Relaxed structures from a DFT study of Nb at the coincidence interface of Rh(111) with β-Si3N4(0001)

They can include metastable forms and reference structures, such as a clean host or a free molecule. Learned potentials proposed many of the starting structures, and made any amorphous part.

A periodic cell (N96NbRh124Si72), relaxed in r2SCAN with the first 67 atoms held:
293
Lattice="13.4368 0 0 -6.7184 11.6366 0 0 0 22.7301" pbc="T T T"
Rh 10.272 2.327 1.402
Rh 6.217 4.758 1.366
Rh -0.51 6.887 1.366
Rh 3.595 9.337 1.402
Rh -5.709 11.634 1.366
Rh -0.433 11.614 1.402
Rh -0.466 2.345 1.535
Rh 4.921 2.306 1.535
Rh 8.904 4.659 1.485
Rh 2.261 6.991 1.535
Rh -1.768 9.264 1.485
Rh 6.298 9.356 1.485
Rh 11.728 0.051 1.618
Rh 7.529 2.377 1.618
Rh 0.896 9.215 1.618
Rh 3.647 0.031 1.661
Rh 8.957 0.002 1.681
Rh 2.267 2.318 1.717
Rh -1.8 4.586 1.661
Rh 0.871 4.637 1.717
Rh 3.578 4.687 1.717
Rh -3.114 6.835 1.651
Rh 4.869 7.025 1.661
Rh 7.474 7.039 1.651
Rh -4.362 9.404 1.651
N 11.208 1.064 20.898
N 2.041 1.397 20.892
N 6.912 1.42 20.898
N 4.489 4.951 20.892
N 0.186 5.294 20.892
N 8.804 5.269 20.897
N -2.246 8.872 20.897
N 6.876 9.138 20.897
N 2.033 9.158 20.898
Si 5.164 1.6 20.961
Si -1.199 2.488 20.961
Si 9.484 3.67 20.998
Si -1.53 5.523 21.014
Si 5.545 6.323 21.014
Si 2.751 7.554 20.961
Si 5.152 9.348 20.998
Si -1.201 10.26 20.998
Si -4.018 11.432 21.014
N -2.229 3.908 21.07
N 4.496 7.736 21.07
N -2.269 11.634 21.07
N 2.239 3.881 22.198
N 8.957 0.002 22.286
Si 10.708 0.246 22.33
Si 7.87 1.396 22.33
Si 1.521 2.25 22.301
N -0.155 2.424 22.279
N 4.697 2.535 22.279
Si 4.01 4.075 22.301
Si 1.185 5.318 22.301
N 2.175 6.682 22.279
N -4.48 7.76 22.282
Si 1.574 10 22.33
N 9.006 2.753 22.417
Si 8.342 6.039 22.371
N 6.59 6.101 22.415
N -1.86 6.539 22.415
Si -2.683 8.087 22.371
Si 7.775 9.152 22.371
N 4.597 10.22 22.417
N -0.169 10.305 22.417
N -4.733 10.638 22.415
Rh 6.268 1.537 3.675
Rh 11.63 1.562 3.673
Rh -3.102 8.519 3.749
Rh 2.254 8.543 3.675
Rh 0.881 1.53 3.764
Rh 3.627 1.553 3.826
Rh 8.956 1.56 3.802
Rh -0.47 3.84 3.828
Rh 4.95 3.88 3.765
Rh 7.606 3.883 3.811
Rh 10.295 3.856 3.808
Rh -1.782 6.194 3.792
Rh 0.881 6.228 3.761
Rh 3.559 6.247 3.826
Rh 6.254 6.203 3.793
Rh 8.926 6.185 3.75
Rh -0.448 8.525 3.812
Rh 4.909 8.553 3.801
Rh 7.608 8.573 3.75
Rh -4.474 10.877 3.791
Rh -1.771 10.868 3.807
Rh 0.886 10.857 3.803
Rh 3.59 10.859 3.808
Rh 6.278 10.866 3.812
Rh 2.239 3.877 3.875
Rh 2.223 0.794 5.941
Rh -0.426 5.435 5.942
Rh 4.918 5.408 5.943
Rh 8.956 7.758 5.883
Rh 4.952 0.786 5.99
Rh 7.624 0.788 5.968
Rh 10.305 0.761 5.969
Rh 12.97 0.781 5.981
Rh 0.872 3.105 6.014
Rh 3.593 3.083 6.014
Rh 6.275 3.085 5.984
Rh 8.966 3.111 6.001
Rh 11.639 3.076 5.994
Rh 7.604 5.423 5.968
Rh 10.294 5.43 5.967
Rh 2.251 5.451 6.01
Rh -1.783 7.753 5.967
Rh 0.905 7.771 5.982
Rh 3.564 7.775 5.992
Rh 6.272 7.764 5.963
Rh -5.824 10.095 5.971
Rh -3.133 10.08 5.967
Rh -0.46 10.089 5.999
Rh 2.221 10.087 5.969
Rh 4.929 10.075 6
Rh 0.9 0.009 8.13
Rh 3.523 0.024 8.098
Rh -1.74 4.691 8.104
Rh 6.259 4.65 8.134
Rh 4.935 6.921 8.1
Rh -3.175 7.006 8.134
Rh -0.445 6.975 8.132
Rh 7.652 7.005 8.13
Rh -4.482 9.263 8.135
Rh 6.271 0.044 8.166
Nb 8.957 0 8.182
Rh 2.229 2.328 8.163
Rh 10.338 2.305 8.169
Rh 7.648 2.378 8.207
Rh 3.585 4.645 8.158
Rh 0.903 4.663 8.16
Rh 8.995 4.671 8.185
Rh -1.825 9.335 8.184
Rh 0.83 9.31 8.208
Rh 3.544 9.288 8.166
Rh 6.263 9.269 8.185
Rh 4.954 11.581 8.206
Rh -0.43 2.32 8.271
Rh 4.923 2.341 8.273
Rh 2.228 6.968 8.269
Rh 6.345 6.198 10.191
Rh -1.824 6.274 10.192
Rh -4.522 10.802 10.19
Rh 2.243 3.878 10.295
Rh 10.474 3.854 10.303
Rh 4.821 8.399 10.303
Rh 0.87 10.903 10.35
Rh -1.855 11.018 10.301
Rh 11.645 1.404 10.369
Rh 6.4 1.627 10.372
Rh 9.008 1.552 10.354
Rh 2.11 8.603 10.368
Rh 3.56 10.816 10.352
Rh 0.934 1.466 10.51
Rh 3.552 1.706 10.51
Rh -0.295 3.823 10.512
Rh 4.982 3.949 10.508
Rh 7.689 3.928 10.476
Rh 3.463 6.101 10.515
Rh 0.805 6.212 10.504
Rh 8.994 6.209 10.454
Rh 7.593 8.498 10.468
Rh -3.157 8.565 10.465
Rh -0.527 8.575 10.461
Rh 6.273 10.773 10.46
N 2.077 1.365 12.282
Si 9.313 3.707 12.335
N 4.49 4.994 12.278
N 0.145 5.27 12.278
N 8.627 5.284 12.286
Si -1.576 5.557 12.319
Si 5.599 6.341 12.318
N -2.181 8.71 12.294
N 6.981 9.271 12.293
Si 5.275 9.473 12.334
Si -1.154 10.086 12.335
Si -4.026 11.369 12.32
N 11.224 1.215 12.394
N 6.771 1.355 12.396
Si 5.079 1.552 12.37
Si -1.195 2.581 12.37
N 11.079 3.953 12.39
Si 2.832 7.502 12.37
N 4.601 7.822 12.389
N 2.159 9.067 12.392
N -2.246 11.495 12.39
N 8.957 -0.001 13.618
N 2.238 3.878 13.588
Si 10.698 0.242 13.68
Si 7.876 1.386 13.681
Si 1.557 2.277 13.678
Si 3.964 4.088 13.677
Si 1.193 5.268 13.677
Si 8.228 6.167 13.716
N 8.956 7.754 13.673
Si -2.743 7.92 13.72
Si 7.947 9.178 13.72
Si 1.578 10.007 13.679
N -0.176 2.506 13.771
N 4.633 2.473 13.77
N 8.876 2.831 13.753
N -2.035 6.346 13.788
N 6.512 6.343 13.787
N 2.256 6.656 13.77
N -0.174 10.148 13.751
N 4.734 10.291 13.751
N -4.481 10.578 13.789
N 4.49 -0.001 15.158
N 11.198 1.042 15.171
N 2.008 1.417 15.152
N 6.934 1.419 15.171
Si 5.192 1.613 15.187
Si -1.2 2.453 15.187
Si 9.434 3.685 15.178
N 11.19 3.867 15.158
N 4.484 4.909 15.15
N 0.223 5.308 15.151
N 8.723 5.295 15.164
Si -1.529 5.474 15.197
Si 5.504 6.343 15.196
Si 2.723 7.569 15.186
N 4.471 7.768 15.157
N -2.232 8.786 15.165
N 2.021 9.175 15.17
N 6.942 9.189 15.166
Si 5.192 9.381 15.178
Si -1.192 10.206 15.177
Si -3.979 11.453 15.198
N 8.957 0 16.592
Si 10.703 0.192 16.601
Si 7.917 1.416 16.601
Si 1.53 2.268 16.596
N -0.221 2.442 16.622
N 4.712 2.467 16.622
N 8.94 2.85 16.626
N 2.238 3.879 16.58
Si 3.987 4.07 16.595
Si 1.198 5.298 16.595
Si 8.247 6.148 16.608
N -2.005 6.341 16.635
N 6.493 6.323 16.634
N 2.224 6.727 16.622
N -4.48 7.757 16.606
Si -2.731 7.947 16.61
Si 7.918 9.177 16.61
Si 1.532 10.028 16.6
N -0.221 10.197 16.625
N 4.715 10.226 16.625
N -4.49 10.609 16.636
N 11.211 1.027 18.046
N 2.001 1.409 18.041
N 6.941 1.439 18.047
N 4.497 4.909 18.04
N 0.218 5.321 18.041
N 2.001 9.172 18.046
N 4.476 -0.001 18.087
Si 5.187 1.609 18.063
Si -1.202 2.461 18.063
Si 9.45 3.688 18.075
N -2.241 3.881 18.087
N 8.722 5.29 18.05
Si -1.534 5.493 18.088
Si 5.522 6.339 18.087
Si 2.73 7.569 18.063
N 4.48 7.758 18.087
N -2.224 8.789 18.051
N 6.936 9.196 18.051
Si 5.185 9.367 18.074
Si -1.201 10.221 18.074
Si -3.991 11.443 18.088
N 8.957 0.001 19.509
Si 10.706 0.184 19.482
Si 7.925 1.424 19.482
Si 1.524 2.269 19.477
N -0.226 2.452 19.494
N 4.708 2.46 19.494
N 8.961 2.844 19.524
N 2.239 3.88 19.491
Si 3.992 4.066 19.477
Si 1.201 5.305 19.477
Si 8.257 6.146 19.493
N 6.508 6.319 19.533
N -2.008 6.358 19.533
N 2.234 6.728 19.494
N -4.48 7.759 19.514
Si -2.733 7.96 19.494
Si 7.909 9.171 19.494
Si 1.523 10.032 19.481
N -0.225 10.22 19.524
N 4.698 10.213 19.524
N -4.503 10.6 19.534

A periodic cell (N96NbRh124Si72), relaxed in r2SCAN with the first 67 atoms held:
293
Lattice="13.4368 0 0 -6.7184 11.6366 0 0 0 22.7301" pbc="T T T"
Rh 10.272 2.327 1.402
Rh 6.217 4.758 1.366
Rh -0.51 6.887 1.366
Rh 3.595 9.337 1.402
Rh -5.709 11.634 1.366
Rh -0.433 11.614 1.402
Rh -0.466 2.345 1.535
Rh 4.921 2.306 1.535
Rh 8.904 4.659 1.485
Rh 2.261 6.991 1.535
Rh -1.768 9.264 1.485
Rh 6.298 9.356 1.485
Rh 11.728 0.051 1.618
Rh 7.529 2.377 1.618
Rh 0.896 9.215 1.618
Rh 3.647 0.031 1.661
Rh 8.957 0.002 1.681
Rh 2.267 2.318 1.717
Rh -1.8 4.586 1.661
Rh 0.871 4.637 1.717
Rh 3.578 4.687 1.717
Rh -3.114 6.835 1.651
Rh 4.869 7.025 1.661
Rh 7.474 7.039 1.651
Rh -4.362 9.404 1.651
N 11.208 1.064 20.898
N 2.041 1.397 20.892
N 6.912 1.42 20.898
N 4.489 4.951 20.892
N 0.186 5.294 20.892
N 8.804 5.269 20.897
N -2.246 8.872 20.897
N 6.876 9.138 20.897
N 2.033 9.158 20.898
Si 5.164 1.6 20.961
Si -1.199 2.488 20.961
Si 9.484 3.67 20.998
Si -1.53 5.523 21.014
Si 5.545 6.323 21.014
Si 2.751 7.554 20.961
Si 5.152 9.348 20.998
Si -1.201 10.26 20.998
Si -4.018 11.432 21.014
N -2.229 3.908 21.07
N 4.496 7.736 21.07
N -2.269 11.634 21.07
N 2.239 3.881 22.198
N 8.957 0.002 22.286
Si 10.708 0.246 22.33
Si 7.87 1.396 22.33
Si 1.521 2.25 22.301
N -0.155 2.424 22.279
N 4.697 2.535 22.279
Si 4.01 4.075 22.301
Si 1.185 5.318 22.301
N 2.175 6.682 22.279
N -4.48 7.76 22.282
Si 1.574 10 22.33
N 9.006 2.753 22.417
Si 8.342 6.039 22.371
N 6.59 6.101 22.415
N -1.86 6.539 22.415
Si -2.683 8.087 22.371
Si 7.775 9.152 22.371
N 4.597 10.22 22.417
N -0.169 10.305 22.417
N -4.733 10.638 22.415
Rh 6.282 1.533 3.694
Rh 11.62 1.55 3.691
Rh 4.975 3.888 3.732
Rh -3.106 8.515 3.747
Rh 2.249 8.556 3.692
Rh 7.609 8.57 3.748
Rh 0.885 1.538 3.769
Rh 3.626 1.56 3.827
Rh 8.955 1.563 3.796
Rh -0.49 3.843 3.801
Rh 7.609 3.889 3.809
Rh 10.292 3.857 3.805
Rh -1.781 6.192 3.797
Rh 0.884 6.221 3.765
Rh 3.559 6.242 3.83
Rh 6.254 6.206 3.798
Rh 8.927 6.184 3.752
Rh -0.451 8.518 3.807
Rh 4.909 8.548 3.797
Rh -4.474 10.869 3.772
Rh -1.775 10.868 3.804
Rh 0.883 10.852 3.797
Rh 3.592 10.857 3.803
Rh 6.283 10.867 3.811
Rh 2.24 3.875 3.88
Rh 2.223 0.786 5.948
Rh 8.955 7.759 5.883
Rh 4.945 0.786 5.985
Rh 7.618 0.788 5.954
Rh 10.309 0.764 5.957
Rh 12.976 0.779 5.981
Rh 0.885 3.101 6.034
Rh 3.583 3.085 6.021
Rh 6.271 3.085 5.984
Rh 8.964 3.114 5.987
Rh 11.643 3.075 5.994
Rh -0.427 5.43 5.957
Rh 2.252 5.441 6.017
Rh 4.92 5.403 5.956
Rh 7.6 5.423 5.969
Rh 10.296 5.427 5.966
Rh -1.79 7.749 5.96
Rh 0.902 7.764 5.981
Rh 3.563 7.771 5.988
Rh 6.277 7.763 5.956
Rh -5.821 10.091 5.969
Rh -3.135 10.076 5.964
Rh -0.462 10.084 5.99
Rh 2.222 10.079 5.957
Rh 4.931 10.075 5.995
Rh 0.868 0.006 8.13
Rh 3.56 0.022 8.092
Rh 6.269 4.622 8.136
Rh -1.754 4.666 8.101
Rh -3.181 6.997 8.133
Rh -0.45 7.017 8.138
Rh 4.933 6.965 8.095
Rh 7.652 7 8.131
Rh -4.477 9.265 8.13
Rh 2.238 11.632 8.135
Rh 6.27 0.039 8.152
Rh 10.302 2.304 8.159
Rh 7.67 2.363 8.191
Rh 3.589 4.645 8.176
Rh 0.901 4.669 8.177
Rh 8.989 4.671 8.181
Rh 6.252 9.246 8.183
Rh -1.811 9.301 8.18
Rh 0.842 9.316 8.193
Rh 3.541 9.286 8.158
Rh 4.946 11.584 8.198
Rh -0.447 2.322 8.273
Nb 2.21 2.335 8.253
Rh 4.929 2.339 8.266
Rh 2.226 6.968 8.267
Rh 6.329 6.191 10.181
Rh -1.829 6.26 10.184
Rh -4.519 10.801 10.183
Rh 9 1.55 10.333
Rh 10.469 3.837 10.298
Rh 4.808 8.401 10.301
Rh 3.561 10.809 10.328
Rh 0.864 10.89 10.322
Rh -1.835 11.003 10.29
Rh 11.627 1.397 10.368
Rh 6.398 1.611 10.366
Rh 2.242 3.873 10.353
Rh 2.112 8.596 10.365
Rh 6.256 10.765 10.446
Rh 0.927 1.464 10.508
Rh 3.534 1.649 10.485
Rh -0.298 3.825 10.527
Rh 4.966 3.921 10.531
Rh 7.679 3.906 10.452
Rh 3.477 6.099 10.518
Rh 0.806 6.211 10.503
Rh 8.983 6.207 10.46
Rh 7.594 8.494 10.471
Rh -3.155 8.558 10.473
Rh -0.513 8.568 10.455
N 2.071 1.362 12.291
Si 9.305 3.696 12.329
N 4.489 5.002 12.279
N 0.141 5.272 12.278
N 8.636 5.282 12.289
Si -1.583 5.558 12.317
Si 5.602 6.348 12.315
N -2.176 8.732 12.295
N 6.972 9.277 12.289
Si 5.262 9.484 12.331
Si -1.134 10.105 12.329
Si -4.021 11.374 12.317
N 11.246 1.209 12.397
N 6.794 1.357 12.394
Si 5.114 1.573 12.373
Si -1.195 2.585 12.375
N 11.074 3.951 12.387
Si 2.83 7.502 12.371
N 4.599 7.826 12.388
N 2.154 9.063 12.391
N -2.237 11.522 12.371
N 8.966 -0.001 13.622
N 2.239 3.879 13.585
Si 10.706 0.243 13.681
Si 7.889 1.385 13.684
Si 1.557 2.277 13.68
Si 3.965 4.095 13.678
Si 1.191 5.269 13.677
Si 8.234 6.17 13.714
N -4.479 7.76 13.667
Si -2.74 7.93 13.716
Si 7.946 9.183 13.713
Si 1.582 10.009 13.677
N -0.174 2.515 13.775
N 4.643 2.482 13.768
N 8.88 2.833 13.757
N 6.516 6.346 13.784
N -2.034 6.353 13.785
N 2.256 6.655 13.771
N -0.169 10.156 13.754
N 4.735 10.293 13.756
N -4.473 10.578 13.785
N 4.493 0.003 15.154
N 11.202 1.045 15.172
N 2.01 1.419 15.153
N 6.938 1.42 15.171
Si 5.197 1.615 15.186
Si -1.199 2.458 15.189
Si 9.436 3.689 15.179
N 11.192 3.873 15.158
N 4.485 4.912 15.151
N 0.223 5.312 15.151
N 8.726 5.299 15.164
Si -1.529 5.48 15.195
Si 5.508 6.346 15.194
Si 2.724 7.571 15.186
N 4.474 7.769 15.156
N -2.23 8.79 15.165
N 2.022 9.176 15.169
N 6.945 9.193 15.163
Si 5.195 9.382 15.178
Si -1.189 10.209 15.178
Si -3.976 11.455 15.195
N 8.959 0.002 16.594
Si 10.705 0.194 16.601
Si 7.92 1.418 16.602
Si 1.531 2.27 16.596
N -0.219 2.446 16.625
N 4.715 2.469 16.621
N 8.942 2.853 16.627
N 2.24 3.881 16.579
Si 3.989 4.072 16.595
Si 1.199 5.3 16.595
Si 8.248 6.151 16.608
N -2.004 6.344 16.635
N 6.494 6.325 16.634
N 2.225 6.729 16.622
N -4.478 7.76 16.605
Si -2.73 7.95 16.609
Si 7.92 9.18 16.608
Si 1.534 10.03 16.6
N -0.219 10.199 16.626
N 4.717 10.227 16.626
N -4.488 10.611 16.634
N 11.213 1.028 18.047
N 2.002 1.41 18.042
N 6.942 1.441 18.047
N 4.498 4.91 18.041
N 0.219 5.322 18.041
N 2.002 9.173 18.046
N 6.938 9.198 18.05
N 4.478 0.001 18.086
Si 5.189 1.61 18.062
Si -1.201 2.462 18.064
Si 9.451 3.689 18.075
N -2.24 3.883 18.088
N 8.723 5.291 18.05
Si -1.533 5.495 18.087
Si 5.523 6.341 18.086
Si 2.731 7.57 18.063
N 4.481 7.759 18.087
N -2.223 8.791 18.051
Si 5.186 9.368 18.074
Si -1.2 10.222 18.074
Si -3.99 11.444 18.087
N 8.958 0.002 19.509
Si 10.706 0.184 19.481
Si 7.925 1.425 19.482
Si 1.524 2.269 19.477
N -0.225 2.453 19.495
N 4.708 2.46 19.494
N 8.962 2.845 19.524
N 2.239 3.881 19.49
Si 3.992 4.067 19.476
Si 1.201 5.306 19.477
Si 8.258 6.146 19.493
N 6.508 6.319 19.533
N -2.007 6.359 19.533
N 2.235 6.729 19.494
N -4.479 7.759 19.515
Si -2.732 7.96 19.493
Si 7.91 9.172 19.493
Si 1.523 10.033 19.481
N -0.225 10.221 19.524
N 4.699 10.213 19.524
N -4.502 10.6 19.533

A periodic cell (N96NbRh124Si72), relaxed in r2SCAN with the first 67 atoms held:
293
Lattice="13.4368 0 0 -6.7184 11.6366 0 0 0 22.7301" pbc="T T T"
Rh 10.272 2.327 1.402
Rh 6.217 4.758 1.366
Rh -0.51 6.887 1.366
Rh 3.595 9.337 1.402
Rh -5.709 11.634 1.366
Rh -0.433 11.614 1.402
Rh -0.466 2.345 1.535
Rh 4.921 2.306 1.535
Rh 8.904 4.659 1.485
Rh 2.261 6.991 1.535
Rh -1.768 9.264 1.485
Rh 6.298 9.356 1.485
Rh 11.728 0.051 1.618
Rh 7.529 2.377 1.618
Rh 0.896 9.215 1.618
Rh 3.647 0.031 1.661
Rh 8.957 0.002 1.681
Rh 2.267 2.318 1.717
Rh -1.8 4.586 1.661
Rh 0.871 4.637 1.717
Rh 3.578 4.687 1.717
Rh -3.114 6.835 1.651
Rh 4.869 7.025 1.661
Rh 7.474 7.039 1.651
Rh -4.362 9.404 1.651
N 11.208 1.064 20.898
N 2.041 1.397 20.892
N 6.912 1.42 20.898
N 4.489 4.951 20.892
N 0.186 5.294 20.892
N 8.804 5.269 20.897
N -2.246 8.872 20.897
N 6.876 9.138 20.897
N 2.033 9.158 20.898
Si 5.164 1.6 20.961
Si -1.199 2.488 20.961
Si 9.484 3.67 20.998
Si -1.53 5.523 21.014
Si 5.545 6.323 21.014
Si 2.751 7.554 20.961
Si 5.152 9.348 20.998
Si -1.201 10.26 20.998
Si -4.018 11.432 21.014
N -2.229 3.908 21.07
N 4.496 7.736 21.07
N -2.269 11.634 21.07
N 2.239 3.881 22.198
N 8.957 0.002 22.286
Si 10.708 0.246 22.33
Si 7.87 1.396 22.33
Si 1.521 2.25 22.301
N -0.155 2.424 22.279
N 4.697 2.535 22.279
Si 4.01 4.075 22.301
Si 1.185 5.318 22.301
N 2.175 6.682 22.279
N -4.48 7.76 22.282
Si 1.574 10 22.33
N 9.006 2.753 22.417
Si 8.342 6.039 22.371
N 6.59 6.101 22.415
N -1.86 6.539 22.415
Si -2.683 8.087 22.371
Si 7.775 9.152 22.371
N 4.597 10.22 22.417
N -0.169 10.305 22.417
N -4.733 10.638 22.415
Rh 6.284 1.529 3.695
Rh 11.619 1.551 3.69
Rh 8.926 6.184 3.75
Rh -3.101 8.519 3.749
Rh 2.246 8.559 3.693
Rh 7.608 8.571 3.75
Rh 0.878 1.53 3.758
Rh 3.614 1.56 3.806
Rh 8.968 1.573 3.775
Rh -0.47 3.837 3.83
Rh 4.948 3.877 3.767
Rh 7.602 3.884 3.809
Rh 10.296 3.857 3.801
Rh -1.782 6.187 3.788
Rh 0.884 6.221 3.764
Rh 3.559 6.246 3.826
Rh 6.252 6.203 3.794
Rh -0.451 8.5 3.781
Rh 4.907 8.551 3.797
Rh -4.472 10.877 3.794
Rh -1.772 10.864 3.804
Rh 0.881 10.854 3.802
Rh 3.59 10.859 3.804
Rh 6.282 10.863 3.809
Rh 2.235 3.875 3.872
Rh 2.221 0.789 5.949
Rh -4.481 7.76 5.88
Rh 4.944 0.781 5.983
Rh 7.613 0.786 5.966
Rh 10.303 0.767 5.957
Rh 12.967 0.783 5.972
Rh 0.874 3.102 6.015
Rh 3.59 3.083 6.015
Rh 6.274 3.081 5.985
Rh 8.963 3.111 5.991
Rh 11.636 3.074 5.992
Rh -0.431 5.442 5.955
Rh 2.247 5.447 6.003
Rh 4.922 5.407 5.955
Rh 7.603 5.423 5.966
Rh 10.296 5.431 5.959
Rh -1.786 7.751 5.963
Rh 0.899 7.771 5.979
Rh 3.559 7.777 5.989
Rh 6.272 7.764 5.96
Rh -5.821 10.095 5.972
Rh -3.129 10.079 5.967
Rh -0.463 10.091 5.999
Rh 2.216 10.084 5.96
Rh 4.925 10.077 5.996
Rh 0.846 0.011 8.134
Rh 3.54 0.024 8.089
Rh 6.27 4.631 8.136
Rh -1.752 4.666 8.097
Rh 4.92 6.948 8.096
Rh -3.19 6.984 8.133
Rh -0.432 7.002 8.135
Rh 7.644 7.009 8.127
Rh -4.477 9.264 8.134
Rh 2.242 11.634 8.139
Nb 6.297 0.038 8.249
Rh 2.23 2.32 8.168
Rh 10.331 2.304 8.16
Rh 7.649 2.371 8.2
Rh 0.896 4.665 8.159
Rh 3.572 4.668 8.159
Rh 9.006 4.692 8.181
Rh -1.828 9.341 8.189
Rh 0.84 9.312 8.192
Rh 3.54 9.29 8.161
Rh 6.264 9.268 8.184
Rh 4.973 11.583 8.202
Rh -0.43 2.325 8.273
Rh 4.912 2.344 8.271
Rh 2.239 6.949 8.274
Rh 6.336 6.205 10.181
Rh -1.826 6.266 10.182
Rh -4.537 10.805 10.184
Rh 8.999 1.561 10.339
Rh 10.472 3.843 10.293
Rh 2.242 3.878 10.293
Rh 4.807 8.405 10.298
Rh 3.569 10.814 10.327
Rh -1.9 10.983 10.298
Rh 11.635 1.406 10.364
Rh 6.391 1.663 10.385
Rh 2.118 8.6 10.365
Rh 0.852 10.905 10.381
Rh 0.936 1.472 10.512
Rh 3.555 1.708 10.519
Rh -0.296 3.83 10.514
Rh 7.689 3.929 10.453
Rh 4.978 3.962 10.498
Rh 3.461 6.104 10.524
Rh 0.805 6.212 10.504
Rh 8.988 6.216 10.463
Rh 7.595 8.501 10.47
Rh -3.162 8.556 10.478
Rh -0.52 8.577 10.45
Rh 6.259 10.78 10.466
N 2.085 1.364 12.28
Si 9.309 3.689 12.327
N 4.493 4.998 12.278
N 0.143 5.27 12.277
N 8.639 5.277 12.287
Si -1.58 5.554 12.314
Si 5.602 6.346 12.315
N -2.16 8.72 12.292
N 6.974 9.272 12.29
Si 5.264 9.483 12.332
Si -1.123 10.1 12.338
Si -4.022 11.364 12.318
N 11.236 1.21 12.392
N 6.772 1.32 12.4
Si 5.083 1.538 12.383
Si -1.188 2.578 12.368
N 11.079 3.945 12.382
Si 2.831 7.502 12.375
N 4.6 7.825 12.386
N 2.155 9.063 12.392
N -2.243 11.492 12.402
N 2.242 3.877 13.586
N 2.246 11.633 13.622
Si 10.703 0.242 13.679
Si 7.88 1.378 13.682
Si 1.562 2.276 13.677
Si 3.969 4.088 13.676
Si 1.194 5.266 13.676
Si 8.236 6.166 13.712
N -4.475 7.756 13.665
Si -2.736 7.925 13.714
Si 7.945 9.177 13.716
Si 1.585 10.005 13.683
N -0.17 2.507 13.771
N 4.64 2.473 13.773
N 8.874 2.827 13.754
N -2.034 6.347 13.784
N 6.518 6.345 13.783
N 2.257 6.653 13.773
N -0.164 10.144 13.766
N 4.735 10.291 13.757
N -4.481 10.577 13.788
N 4.488 4.908 15.15
N 11.201 1.042 15.17
N 2.011 1.416 15.152
N 6.937 1.416 15.174
Si 5.196 1.612 15.19
Si -1.197 2.453 15.186
Si 9.434 3.684 15.176
N 11.191 3.867 15.154
N 0.224 5.307 15.15
N 8.726 5.295 15.163
Si -1.529 5.475 15.194
Si 5.509 6.342 15.194
Si 2.726 7.567 15.189
N 4.475 7.766 15.156
N -2.23 8.786 15.165
N 2.028 9.173 15.174
N 6.944 9.187 15.165
Si 5.195 9.379 15.179
Si -1.188 10.204 15.183
Si -3.976 11.451 15.197
N -2.225 11.635 15.162
N 8.96 -0.001 16.594
Si 10.706 0.192 16.6
Si 7.92 1.415 16.602
Si 1.532 2.268 16.595
N -0.219 2.443 16.622
N 4.715 2.467 16.624
N 8.942 2.85 16.626
N 2.241 3.878 16.579
Si 3.99 4.07 16.595
Si 1.2 5.297 16.595
Si 8.249 6.147 16.607
N -2.004 6.34 16.633
N 6.495 6.322 16.634
N 2.226 6.726 16.624
N -4.478 7.757 16.605
Si -2.73 7.947 16.608
Si 7.92 9.176 16.609
Si 1.535 10.028 16.602
N -0.218 10.195 16.63
N 4.718 10.226 16.626
N -4.489 10.608 16.636
N 11.213 1.027 18.046
N 2.002 1.409 18.041
N 6.943 1.439 18.048
N 4.498 4.909 18.04
N 0.219 5.32 18.041
N 8.723 5.289 18.05
N 2.003 9.171 18.049
Si 5.189 1.608 18.064
Si -1.201 2.461 18.062
Si 9.451 3.688 18.074
N -2.24 3.881 18.087
Si -1.533 5.493 18.086
Si 5.524 6.339 18.086
Si 2.732 7.568 18.064
N 4.481 7.757 18.087
N -2.223 8.789 18.05
N 6.938 9.195 18.051
Si 5.187 9.367 18.075
Si -1.199 10.22 18.076
Si -3.99 11.442 18.087
N -2.241 11.635 18.089
N 8.958 0.001 19.51
Si 10.707 0.184 19.481
Si 7.926 1.424 19.482
Si 1.524 2.269 19.476
N -0.225 2.453 19.495
N 4.708 2.46 19.495
N 8.962 2.844 19.524
N 2.239 3.88 19.49
Si 3.992 4.067 19.476
Si 1.201 5.305 19.477
Si 8.258 6.145 19.492
N 6.508 6.318 19.533
N -2.007 6.358 19.532
N 2.235 6.728 19.495
N -4.479 7.759 19.514
Si -2.732 7.959 19.493
Si 7.91 9.171 19.494
Si 1.524 10.032 19.482
N -0.224 10.22 19.526
N 4.699 10.213 19.524
N -4.502 10.6 19.534
